Simulation summary

Task: estimate the PBE+D3(BJ) result for the gold bismuth tin oxide AuBiSn2O6 (Pmm2, No. 25).
Answer: calculated band-gap energy 0.3 eV

Q: What does LDA give for ordered Cd0.5Zn0.5O (P4/mmm, No. 123)?
A: The atomic volume is 12 Å^3/atom.

Task: estimate the RPBE+SOC result for PdAu3Sn (P3m1) (-2.25% biaxial strain in the (0001) plane).
Answer: calculated band-gap energy 0.0 eV

Task: estimate the PBE result for the copper oxide CuO (P42/mmc, No. 131).
Answer: a-axis lattice constant 2.944 Å, c-axis length 5.160 Å, crystal density 5.907 g/cm³, average nearest-neighbour interatomic distance 1.957 Å, shortest O nearest-neighbour distance 1.957 Å and first-shell O bond distance (max.) 1.957 Å
Experimentally, CuO (tenorite, C2/c) has a density of 6.509 g/cm³ (X-ray).

Task: estimate the optB88-vdW result for RuRh (R-3m).
Answer: atomic volume 14 Å^3/atom

Task: estimate the MACE-MPA-0 (machine-learned potential) result for Ru2Zr2AsP (P-6, No. 174).
Answer: bulk elastic modulus 220 GPa

Q: What does PBE give for a two-dimensional crystal of SnSeTe?
A: The density of states N(E) averaged over approximately E_F ± 0.2 eV is 0.724 states/eV per atom.

Task: estimate the PBE result for the strontium copper nickel arsenide SrCuNiAs2 (I-4m2, No. 119) (+0.75% biaxial strain in the (110) plane).
Answer: calculated band-gap energy 0.0 eV

Task: estimate the PBEsol result for intermetallic HfZn3 (Pm-3m, No. 221).
Answer: density of states N(E) averaged over approximately E_F ± 0.2 eV 0.602 states/eV per atom, mean carrier speed at the Fermi energy 4.769 10⁵ m/s, G_Hill 49.06 GPa, Young's modulus E in the Hill approximation 128.9 GPa, elastic constant C11 145.8 GPa and elastic constant C12 100.6 GPa

Q: What does PBE give for ordered AlP0.5As0.5 (P3m1, No. 156)?
A: The min. optical phonon freq. at Γ (imag. as negative) is 87.58 1/cm and the direction-averaged optical dielectric constant is 8.808.

Task: estimate the LDA result for the tantalum niobium nitride TaNb5N6 (Cm, No. 8).
Answer: density of states N(E) averaged over approximately E_F ± 0.4 eV 0.211 states/eV per atom

Task: estimate the r2SCAN result for the palladium chromium oxide PdCrO2 (C2/m, No. 12) (+3% uniaxial strain along [010]).
Answer: net magnetization 0.0 Bohr magnetons per atom